Calculated properties

r2SCAN+SOC run on CrB-type YSi (remark: not checked against measurements) finished: ballistic conductance per area (across the (001) plane) = 0.693 ×10¹⁵ S/m², ballistic conductance per area (across the (100) plane) = 0.189 ×10¹⁵ S/m², ballistic conductance per area (across the (010) plane) = 0.282 ×10¹⁵ S/m², ballistic conductance per area (across the (110) plane) = 0.208 ×10¹⁵ S/m², ballistic conductance per area (across the (101) plane) = 0.534 ×10¹⁵ S/m², ballistic conductance per area (across the (011) plane) = 0.656 ×10¹⁵ S/m²
LAK run on B2 CuPd (#221) (remark: not checked against measurements) finished: ballistic conductance per area (across the (001) plane) = 0.743 ×10¹⁵ S/m², ballistic conductance per area (across the (110) plane) = 0.640 ×10¹⁵ S/m², ballistic conductance per area (across the (111) plane) = 0.673 ×10¹⁵ S/m², ballistic conductance per area (mean over all planes) = 0.681 ×10¹⁵ S/m²
r2SCAN+SOC run on HfRuP (P-62m) (remark: not checked against measurements; the lattice has imaginary phonons at 295 K in one or more functionals) finished: ballistic conductance per area (across the (0001) plane) = 0.697 ×10¹⁵ S/m², ballistic conductance per area (across the (10-10) plane) = 0.266 ×10¹⁵ S/m², ballistic conductance per area (across the (11-20) plane) = 0.267 ×10¹⁵ S/m², ballistic conductance per area (across the (10-11) plane) = 0.611 ×10¹⁵ S/m², ballistic conductance per area (mean over all planes) = 0.455 ×10¹⁵ S/m²
LAK run on PbBa (#63), r2SCAN-optimized geometry with lattice parameters c < a < b finished: ballistic conductance per area (across the (111) plane) = 0.142 ×10¹⁵ S/m²
TASK run on L12 Mg3In (Pm-3m) (remark: not checked against measurements) finished: ballistic conductance per area (across the (001) plane) = 0.660 ×10¹⁵ S/m², ballistic conductance per area (across the (110) plane) = 0.672 ×10¹⁵ S/m², ballistic conductance per area (across the (111) plane) = 0.669 ×10¹⁵ S/m², ballistic conductance per area (mean over all planes) = 0.670 ×10¹⁵ S/m²
DFT-r2SCAN run on LiYGa4 (P-6m2), r2SCAN structure finished: ballistic conductance per area (across the (0001) plane) = 0.0696 ×10¹⁵ S/m², ballistic conductance per area (across the (10-10) plane) = 0.0826 ×10¹⁵ S/m², ballistic conductance per area (across the (11-20) plane) = 0.0831 ×10¹⁵ S/m², ballistic conductance per area (across the (10-11) plane) = 0.0819 ×10¹⁵ S/m²
DFT-r2SCAN run on La2Li2Ge3 (#63), r2SCAN cell and atomic positions, with b > c > a finished: ballistic conductance per area (across the (001) plane) = 0.118 ×10¹⁵ S/m², ballistic conductance per area (across the (100) plane) = 0.113 ×10¹⁵ S/m², ballistic conductance per area (across the (010) plane) = 0.0581 ×10¹⁵ S/m², ballistic conductance per area (across the (110) plane) = 0.112 ×10¹⁵ S/m², ballistic conductance per area (across the (101) plane) = 0.116 ×10¹⁵ S/m², ballistic conductance per area (across the (011) plane) = 0.113 ×10¹⁵ S/m²
DFT-HSE06 run on RhMgLa (#62), r2SCAN-relaxed structure, b < a < c finished: ballistic conductance per area (across the (001) plane) = 0.199 ×10¹⁵ S/m², ballistic conductance per area (across the (100) plane) = 0.257 ×10¹⁵ S/m², ballistic conductance per area (across the (010) plane) = 0.349 ×10¹⁵ S/m², ballistic conductance per area (across the (110) plane) = 0.330 ×10¹⁵ S/m², ballistic conductance per area (across the (101) plane) = 0.254 ×10¹⁵ S/m², ballistic conductance per area (across the (011) plane) = 0.346 ×10¹⁵ S/m²
DFT-r2SCAN run on orthorhombic RuB2, r2SCAN cell and atomic positions, with b > c > a finished: ballistic conductance per area (across the (111) plane) = 0.362 ×10¹⁵ S/m²
DFT-PBEsol run on Pt3Ge (#140), geometry optimized at the r²SCAN level (remark: the lattice has imaginary phonons at 295 K in one or more functionals) finished: ballistic conductance per area (across the (001) plane) = 0.122 ×10¹⁵ S/m², ballistic conductance per area (across the (100) plane) = 0.143 ×10¹⁵ S/m², ballistic conductance per area (across the (110) plane) = 0.136 ×10¹⁵ S/m², ballistic conductance per area (across the (101) plane) = 0.141 ×10¹⁵ S/m², ballistic conductance per area (across the (111) plane) = 0.139 ×10¹⁵ S/m²
DFT-PBEsol run on PtBaAs2 (#63), r2SCAN-optimized geometry with lattice parameters c < a < b finished: ballistic conductance per area (across the (111) plane) = 0.411 ×10¹⁵ S/m²
RPBE run on L12 TaIr3 (Pm-3m) (remark: not checked against measurements) finished: ballistic conductance per area (across the (001) plane) = 0.567 ×10¹⁵ S/m², ballistic conductance per area (across the (110) plane) = 0.538 ×10¹⁵ S/m², ballistic conductance per area (across the (111) plane) = 0.550 ×10¹⁵ S/m², ballistic conductance per area (mean over all planes) = 0.552 ×10¹⁵ S/m²
DFT-r2SCAN run on SrRh2As2 (I4/mmm), r2SCAN structure finished: ballistic conductance per area (across the (001) plane) = 0.445 ×10¹⁵ S/m², ballistic conductance per area (across the (100) plane) = 0.498 ×10¹⁵ S/m², ballistic conductance per area (across the (110) plane) = 0.528 ×10¹⁵ S/m², ballistic conductance per area (across the (101) plane) = 0.504 ×10¹⁵ S/m², ballistic conductance per area (across the (111) plane) = 0.530 ×10¹⁵ S/m²
LAK run on Bi3Ba4 (#220), geometry optimized at the r²SCAN level (remark: without dispersion, so weakly bound layers or chains may lie too far apart) finished: ballistic conductance per area (across the (001) plane) = 0.172 ×10¹⁵ S/m², ballistic conductance per area (across the (110) plane) = 0.167 ×10¹⁵ S/m², ballistic conductance per area (across the (111) plane) = 0.167 ×10¹⁵ S/m²
LAK run on Zr5Sn4 (P63/mcm), r2SCAN structure finished: ballistic conductance per area (across the (0001) plane) = 0.407 ×10¹⁵ S/m², ballistic conductance per area (across the (10-10) plane) = 0.249 ×10¹⁵ S/m², ballistic conductance per area (across the (11-20) plane) = 0.252 ×10¹⁵ S/m², ballistic conductance per area (across the (10-11) plane) = 0.370 ×10¹⁵ S/m²
r2SCAN+SOC run on B19 IrW, r2SCAN-relaxed structure, b < a < c finished: ballistic conductance per area (across the (111) plane) = 0.939 ×10¹⁵ S/m²